We ran rev-vdW-DF2//r²SCAN+rVV10 on the etch step (*NH)2(*O)SiF + HF(g) + H2O(g) → (*NH)(*O)SiF2···*NH2 + H2O(g) (HF adding across the Si-N back bond, with H2O as the proton's relay; NH in place of two of the site's O neighbours) on hydroxylated α-cristobalite SiO2(101) with 4.9 single silanols per nm² (A = 1.63 nm² per surface cell) (remark: not checked against measurements) and found that its ΔE_co-ads of the two molecules prior to reaction (negative means binding) is -1.20 eV, its energy of reaction between the separated reactants and the separated products is -0.34 eV, its energy of reaction at the most favorable site found, from isolated reactants to desorbed products is -0.41 eV and its ΔE from separated reactants to adsorbed products, prior to desorption is -0.87 eV.